First-principles data

We ran DFT-PBEsol on Pd₃IrY₂ in R3̄m, no. 166 (at a pressure of 8 GPa) and found that its average DOS within approximately ±0.2 eV of the Fermi level is 0.732 states/eV per atom. We ran r2SCAN+D3(BJ)-ATM+SOC on CuAl2-type In₂Ag (uniaxial [110] strain of +1.5%, laterally clamped) and found that its average DOS within approximately ±0.2 eV of the Fermi level is 0.386 states/eV per atom. When PbAlNb₆ in Pm3̄, no. 200 is calculated with DFT (r2SCAN), the average DOS within approximately ±0.2 eV of the Fermi level is 1.342 states/eV per atom. We ran vdW-DF-C09 on Ga₅Ni₂Pt₂Ru in P4mm, no. 99 (at a pressure of 6 GPa) and found that its average DOS within approximately ±0.2 eV of the Fermi level is 0.414 states/eV per atom. We ran DFT (r2SCAN) on Al₄PdCo₂ in Imm2, no. 44 and found that its average DOS within approximately ±0.2 eV of the Fermi level is 0.480 states/eV per atom, its VRH shear modulus G is 55.98 GPa, its polycrystalline Young's modulus (Hill) is 149.1 GPa, its Poisson's ratio (Voigt–Reuss–Hill average) is 0.332, its longitudinal acoustic velocity (polycrystalline average) is 6.099 km s⁻¹ and its transverse elastic wave velocity in the polycrystal is 3.059 km s⁻¹. When GaCo₂Fe₂ in R3̄m, no. 166 is calculated with PBEsol+SOC, the average DOS within approximately ±0.2 eV of the Fermi level is 0.564 states/eV per atom, the maximum local spin moment is 2.422 μB and the maximum absolute m_orb over all atomic sites is 0.055 μB. We ran DFT (LDA) on Pb₂Ga₄Ba₃ in C2/m, no. 12 and found that its average DOS within approximately ±0.2 eV of the Fermi level is 0.452 states/eV per atom. When Ga₂Pt₄FeMn in P4/mmm, no. 123 is calculated with PBEsol+SOC, the average DOS within approximately ±0.2 eV of the Fermi level is 0.658 states/eV per atom, the maximum local spin moment is 3.581 μB and the maximum absolute m_orb over all atomic sites is 0.052 μB. When Al₂PtPdLa₄ in Pmm2, no. 25 is calculated with DFT-PBEsol, the average DOS within approximately ±0.2 eV of the Fermi level is 1.147 states/eV per atom. When Cu₂Ta in Immm, no. 71 is calculated with DFT (r2SCAN) (remark: doubtful), the average DOS within approximately ±0.2 eV of the Fermi level is 0.317 states/eV per atom. We ran MS1 on CaCuAsF in P4/nmm (+1% uniaxial strain along [100]) and found that its average DOS within approximately ±0.2 eV of the Fermi level is 0.342 states/eV per atom. When FeHf₃ in Cmcm, no. 63 (biaxially strained by +3% in the (001) plane, cell otherwise fixed) is calculated with DFT-PBEsol, the average DOS within approximately ±0.2 eV of the Fermi level is 1.175 states/eV per atom, the E(ε) − E(0) is 27.85 meV atom⁻¹ and the average in-plane normal stress (+ tensile, − compressive) is 7.423 GPa. When MoP in P-6m2 (+1.2% shear strain between [11-20] and [0001]) is calculated with v2-sregTM, the average DOS within approximately ±0.2 eV of the Fermi level is 0.401 states/eV per atom and the mean Fermi velocity ⟨vF⟩ is 6.043 10⁵ m/s. We ran BEEF-vdW on Cu₆Ti₂B in Fm3̄m, no. 225 (at the lattice parameters of Ti₂Ir₆B) and found that its average DOS within approximately ±0.2 eV of the Fermi level is 0.900 states/eV per atom, its spin polarization around the Fermi energy is 25.78 % and its maximum local spin moment is 1.113 μB. We ran LAK on In₅Ni₂Zr in I4/mmm, no. 139 (biaxially strained by +1.5% in the (001) plane, cell otherwise fixed) and found that its average DOS within approximately ±0.2 eV of the Fermi level is 0.370 states/eV per atom. We ran TPSS on Ca2MgPt4Al3 in P-4m2 and found that its average DOS within approximately ±0.2 eV of the Fermi level is 0.456 states/eV per atom.